Computed values

Ba2Rh(11-20) (space group P-3m1), 11.1 Å film / r2SCAN meta-GGA / E_surf: 0.31 J/m^2
TiCu2(100) (space group Cmcm), 3.9 Å film / r2SCAN meta-GGA / E_surf: 2.04 J/m^2
VSn2 (space group I4/mcm), (101) surface, 10.3 Å film / BEEF-vdW (remark: doubtful: it includes the strain energy of another functional's geometry) / E_surf: 0.91 J/m^2
ScAsS (space group P4/nmm), (100) surface, 5.5 Å film / DFT-LDA (remark: doubtful: it includes the strain energy of another functional's geometry) / E_surf: 1.39 J/m^2
Au5Cu4Ga2(100) (space group C2/m), 8.6 Å film / HSE06 hybrid DFT (remark: doubtful: it includes the strain energy of another functional's geometry) / E_surf: 1.14 J/m^2
alpha-quartz SiO2(0001) (space group P3_221), 7.3 Å film / r²SCAN+rVV10 (remark: doubtful: it includes the strain energy of another functional's geometry) / E_surf: 2.69 J/m^2; vs experiment: SiO2 (quartz, P3121): mean surface energy 0.78 J/m² (powder)
NbPd2(100) (space group I4/mmm), 5.0 Å film / mBEEF (remark: doubtful: it includes the strain energy of another functional's geometry) / E_surf: 2.10 J/m^2
Rb2LiAlF6 (space group P-3m1), (11-20) surface, 8.8 Å film / SevenNet-l3i5 (machine-learned potential) / E_surf: 0.29 J/m^2
RuSn(110) (space group Pm-3m), 9.0 Å film / vdW-DF3-opt1 (remark: doubtful: it includes the strain energy of another functional's geometry) / E_surf: 1.28 J/m^2
Cd4ZnSTe4(100) (space group Imm2), 8.9 Å film / PBEsol+D3(BJ) (remark: doubtful: it includes the strain energy of another functional's geometry) / E_surf: 0.50 J/m^2
MgYPdAg (space group F-43m), (110) surface, 7.2 Å film / HSE06 hybrid DFT (remark: doubtful: it includes the strain energy of another functional's geometry) / E_surf: 0.93 J/m^2
Rh3Cu7(110) (space group C2/m), 14.1 Å film / SG4 (remark: doubtful: it includes the strain energy of another functional's geometry) / E_surf: 2.20 J/m^2
K2MgH4(001) (space group I4/mmm), 13.4 Å film / optB88-vdW / E_surf: 0.27 J/m^2
Rb2RhCo2S4 (space group Fmmm), (110) surface, 7.4 Å film / DFT-LDA (remark: doubtful: it includes the strain energy of another functional's geometry) / E_surf: 1.10 J/m^2
Pt2NiCu3(001) (space group I4_1/amd), 5.5 Å film / r²SCAN+rVV10 (remark: doubtful: the cells may be in different spin or electronic states, so their differences needn't come from the stated change) / E_surf: 2.16 J/m^2
MgZn5Se4Te2 (space group P31m), (10-10) surface, 18.5 Å film / DFT (PBEsol) / E_surf: 0.31 J/m^2
CaMg2Ir(100) (space group Cmcm), 10.6 Å film / r²SCAN+SOC (remark: doubtful: it includes the strain energy of another functional's geometry) / E_surf: 1.09 J/m^2
AuCuSnBi(11-20) (space group P3m1), 6.5 Å film / PET-MAD-S 1.6 (machine-learned potential) / E_surf: 0.66 J/m^2
Ag3Zn4Al4(100) (space group P-1), 9.4 Å film / PET-OMAD-S (machine-learned potential) / E_surf: 1.09 J/m^2
Rb4BeP2(11-20) (space group R-3m), 11.5 Å film / DFT (PBEsol) / E_surf: 0.29 J/m^2
BaMnFeP2(100) (space group I-4m2), 7.6 Å film / r²SCAN+rVV10 (remark: doubtful: it includes the strain energy of another functional's geometry) / E_surf: 1.09 J/m^2
Sr2Rh3Sb4(001) (space group Fmmm), 13.3 Å film / r2SCAN meta-GGA / E_surf: 0.21 J/m^2
ScHfZn2(110) (space group Fm-3m), 9.3 Å film / r2SCAN meta-GGA / E_surf: 1.64 J/m^2
YNiZn3(100) (space group P2_1/m), 12.1 Å film / HISS (remark: doubtful: it includes the strain energy of another functional's geometry) / E_surf: 1.02 J/m^2
Sc3CoGa3Sn2(10-10) (space group P-62m), 6.0 Å film / DFT (PBEsol) / E_surf: 1.03 J/m^2
SrH4N2 (space group I41/amd), (001) surface, 13.6 Å film / PBEsol+D3(BJ) (remark: doubtful: it includes the strain energy of another functional's geometry) / E_surf: 0.56 J/m^2
TiTaWAl (space group P4mm), (110) surface, 9.2 Å film / MS-PBEl (remark: doubtful: it includes the strain energy of another functional's geometry) / E_surf: 2.38 J/m^2
BaCa4Te5(100) (space group C2/m), 13.1 Å film / DFT (PBEsol) / E_surf: 0.70 J/m^2
clinopyroxene CaZnGe2O6(001), 5.2 Å film / DFT (PBEsol) / E_surf: 0.88 J/m^2
AlB2P2As(100) (space group I-4m2), 6.9 Å film / PBEsol+D3(BJ) (remark: doubtful: it includes the strain energy of another functional's geometry) / E_surf: 1.57 J/m^2
Nb2VAu2 (space group I4/mmm), (001) surface, 22.8 Å film / mBEEF / E_surf: 1.45 J/m^2
Pb4SnTe5 (space group Immm), (100) surface, 6.8 Å film / SevenNet-l3i5 (machine-learned potential) / E_surf: 0.41 J/m^2